Task: estimate the r2SCAN+rVV10 result for a shorted capacitor of wurtzite GaN (0001) between Hf-ended HfN(111) electrodes (8 cation planes thick, rock-salt HfN strained to fit the film, single domain) (remark: not checked against measurements; an interface reacted; a band edge is near the Fermi level in r2SCAN+rVV10, so carriers may spill into the film).
Answer: out-of-plane polarization at the film center normalized to the bulk value 97 %

Q: What does r2SCAN+rVV10 give for a shorted FeCAP made of (001)-oriented Pca21 Hf0.5Zr0.5O2 and W(110) electrodes (8 cation planes thick, ordered alloy, bcc W strained to fit the film, abrupt single-domain model, polarization counted from cubic fluorite, with 1/2 O removed and 1/2 F added for each outermost cation at its top interface, polarized toward the top interface) (remark: not checked against measurements)?
A: The out-of-plane polarization at the film center normalized to the bulk value is 105 %.

Task: estimate the r2SCAN+rVV10 result for a (001) slab of Hf0.5Zr0.5O2 in the polar orthorhombic Pca2_1 phase between the VO2 faces of shorted SrVO3(001) electrodes (8 cation planes thick, ordered alloy, cubic perovskite SrVO3 strained to fit the film, abrupt single-domain model, polarization counted from cubic fluorite) (remark: not checked against measurements; the electrode is strained by up to 6.8%; an electrode reconstructed).
Answer: out-of-plane polarization at the film center normalized to the bulk value 104 %

Q: What does r2SCAN+rVV10 give for a shorted capacitor of wurtzite Al0.67Sc0.33N (0001) between Ta-ended TaN(111) electrodes (8 cation planes thick, ordered alloy with zigzag chains of the rarer cation, rock-salt TaN strained to fit the film, abrupt single-domain model) (remark: not checked against measurements; the electrode is strained by up to 5.4%; a band edge is near the Fermi level in r2SCAN+rVV10, so carriers may spill into the film)?
A: The out-of-plane polarization at the film center normalized to the bulk value is 95 %.

Task: estimate the r2SCAN+rVV10 result for a shorted FeCAP made of (111)-oriented Pca21 Hf0.5Zr0.5O2 and Ru(0001) electrodes (single-domain ordered-alloy slab with 10 cation planes, hexagonal close-packed ruthenium strained to match it, abrupt contacts, P = 0 for cubic fluorite) (remark: not checked against measurements).
Answer: out-of-plane polarization at the film center normalized to the bulk value 105 %

Task: estimate the r2SCAN+rVV10 result for a shorted capacitor of wurtzite GaN (0001) between Cr(110) electrodes (8 cation planes thick, bcc Cr strained to fit the film, single domain) (remark: not checked against measurements; an interface reacted; carriers spilled into the film in r2SCAN+rVV10, so barriers and fields reflect a pinned band edge, not the interface).
Answer: out-of-plane polarization at the film center normalized to the bulk value 102 %

Q: What does r2SCAN+rVV10 give for a shorted FeCAP made of (001)-oriented Pca21 ZrO2 and Ir(111) electrodes (thickness 8 cation planes, fcc-Ir strained in plane to the ferroelectric, atomically sharp interfaces, monodomain, polarization with respect to the cubic fluorite phase) (remark: not checked against measurements; the electrode is strained by up to 6.2%)?
A: The out-of-plane polarization at the film center normalized to the bulk value is 98 %.

Q: What does r2SCAN+rVV10 give for a T-phase (P4mm) PbTiO3 (001) layer between two grounded Pt (001) contacts (17 cation planes thick, ending in TiO2, fcc Pt strained to fit the film, abrupt single-domain model, with Nb in place of all the outermost cations at its top interface, polarized toward the top interface) (remark: not checked against measurements)?
A: The out-of-plane polarization at the film center normalized to the bulk value is 98 %.

Task: estimate the r2SCAN+rVV10 result for FE Hf0.5Zr0.5O2(111) (Pca2_1) between V-terminated VN(111) plates with no voltage across them (NaCl-type VN strained onto a cation-ordered film of 6 cation planes, sharp-interface monodomain model, polarization relative to the cubic CaF₂-type structure) (remark: not checked against measurements; the electrode is strained by up to 6.9%; an electrode reconstructed).
Answer: out-of-plane polarization at the film center normalized to the bulk value 101 %

Task: estimate the r2SCAN+rVV10 result for a short-circuited NbN(111)/Al0.67Sc0.33N(0001)/NbN(111) capacitor with a wurtzite film and N-terminated electrodes (8-cation-layer film, minority cations ordered in zigzag chains, NaCl-type NbN electrodes strained to the film's lattice, monodomain, sharp interfaces) (remark: not checked against measurements; the electrode is strained by up to 5.0%; an electrode reconstructed).
Answer: out-of-plane polarization at the film center normalized to the bulk value 100 %

Task: estimate the r2SCAN+rVV10 result for a RhAl(110)/Pca2_1-Hf0.5Zr0.5O2(001)/RhAl(110) heterostructure under short-circuit boundary conditions (ferroelectric: ordered alloy, 8 cation layers, single domain, electrodes: CsCl-type RhAl strained to the ferroelectric, interfaces: abrupt, polarization reference: cubic fluorite) (remark: not checked against measurements).
Answer: out-of-plane polarization at the film center normalized to the bulk value 111 %

Task: estimate the r2SCAN+rVV10 result for an orthorhombic (Pca2_1) HfO2(001) ferroelectric capacitor with W-terminated WN(0001) electrodes at zero bias (8 cation layers, mismatch taken up by straining the NiAs-type WN, abrupt interfaces, no domain walls, P = 0 taken at cubic fluorite) (remark: not checked against measurements; the electrode is strained by up to 6.7%).
Answer: out-of-plane polarization at the film center normalized to the bulk value 107 %

Task: estimate the r2SCAN+rVV10 result for a shorted FeCAP made of (001)-oriented Pca21 HfO2 and Pt(111) electrodes (thickness 8 cation planes, fcc-Pt strained in plane to the ferroelectric, atomically sharp interfaces, monodomain, polarization with respect to the cubic fluorite phase) (remark: not checked against measurements; the electrode is strained by up to 6.2%; an electrode reconstructed).
Answer: out-of-plane polarization at the film center normalized to the bulk value 108 %

Task: estimate the r2SCAN+rVV10 result for a wurtzite-type GaN(0001) layer contacted on both sides by grounded RuAl(110) electrodes (8 cation layers thick, CsCl-type RuAl strained to match the film, abrupt interfaces, single domain) (remark: not checked against measurements; the electrode is strained by up to 7.6%).
Answer: out-of-plane polarization at the film center normalized to the bulk value 101 %

Q: What does r2SCAN+rVV10 give for a shorted FeCAP made of (001)-oriented Pca21 Hf0.5Zr0.5O2 and Mo(110) electrodes (8 cation planes thick, ordered alloy, bcc Mo strained to fit the film, abrupt single-domain model, polarization counted from cubic fluorite, with W in place of all the outermost cations and 1 O added for each outermost cation at its top interface, polarized away from the top interface) (remark: not checked against measurements; the film became distorted at an interface)?
A: The out-of-plane polarization at the film center normalized to the bulk value is 83 %.

Q: What does r2SCAN+rVV10 give for an orthorhombic (Pca2_1) HfO2(001) ferroelectric capacitor with N-terminated ZrN(111) electrodes at zero bias (NaCl-type ZrN strained onto a film of 8 cation planes, sharp-interface monodomain model, polarization relative to the cubic CaF₂-type structure) (remark: not checked against measurements; the electrode is strained by up to 6.9%; an electrode reconstructed)?
A: The out-of-plane polarization at the film center normalized to the bulk value is 122 %.